DFT results

- CsGaPH [P3m1]: HSE06 computed band gap 2.3 eV
- Pt5Ag3 [R-3m], on the lattice of Pt5Pd3: PBEsol computed band gap 0.0 eV
- monoclinic MgMn$_3$SeTe$_3$ [No. 5], with the lattice vectors of MgMn$_3$STe$_3$: HSE06 computed band gap 2.3 eV
- CdZn4S4Se [Imm2]: HISS+SOC computed band gap 3.1 eV